1. layered hexagonal MgMoN2, Sb dopant on a Mg site, 1 in 8: r2SCAN meta-GGA cell length a 2.946 angstrom, cell parameter along the c axis 10.64 angstrom, average nearest-neighbor distance at the 6-coordinate dopant site 2.246 angstrom, volume change per atom 3.645 %
2. TiMo2TaSi4 [Pmm2]: r2SCAN meta-GGA cell length a 3.113 angstrom, b lattice parameter 7.948 angstrom, cell parameter along the c axis 4.801 angstrom
3. Sr2CaMoO6 [P21/c], Lu dopant on a Sr site, 1 in 8: r2SCAN meta-GGA cell length a 5.707 angstrom, b lattice parameter 5.866 angstrom, cell parameter along the c axis 9.901 angstrom, average nearest-neighbor distance at the 8-coordinate dopant site 2.478 angstrom, volume change per atom -1.403 %
4. V5S8 [C2/m], Sc dopant on a vanadium site (site 1 of 3), 1 in 10: DFT (PBEsol) cell length a 11.13 angstrom, b lattice parameter 6.523 angstrom, cell parameter along the c axis 7.893 angstrom, average nearest-neighbor distance at the 6-coordinate dopant site 2.499 angstrom, volume change per atom 4.379 %